cubic LiPrHoAl (F4̄3m); PBEsol, quasi-harmonic to first order; mean linear thermal expansion at 300 K by PBEsol: 11.4 10⁻⁶/K; mean linear thermal expansion from 300 to 1000 K by PBEsol: 12.2 10⁻⁶/K; mean Grüneisen parameter at 300 K by PBEsol: 0.99
monoclinic TbLuW₂C₃ (Cm); PBEsol, quasi-harmonic to first order; mean linear thermal expansion at 300 K by PBEsol: 5.2 10⁻⁶/K; mean linear thermal expansion from 300 to 1000 K by PBEsol: 6.1 10⁻⁶/K; mean Grüneisen parameter at 300 K by PBEsol: 1.19; thermal pressure coefficient at 300 K by PBEsol: 2.74 MPa/K
cubic LiRh₂P (Fm3̄m); PBEsol, quasi-harmonic to first order; mean linear thermal expansion at 300 K by PBEsol: 12.0 10⁻⁶/K; mean linear thermal expansion from 300 to 1000 K by PBEsol: 13.2 10⁻⁶/K; mean Grüneisen parameter at 300 K by PBEsol: 2.43; thermal pressure coefficient at 300 K by PBEsol: 7.56 MPa/K
Zr5SiSb3 (P63/mcm); PBEsol, quasi-harmonic to first order; mean linear thermal expansion at 300 K by PBEsol: 9.1 10⁻⁶/K; mean linear thermal expansion from 300 to 1000 K by PBEsol: 9.6 10⁻⁶/K; mean Grüneisen parameter at 300 K by PBEsol: 1.77; thermal pressure coefficient at 300 K by PBEsol: 3.40 MPa/K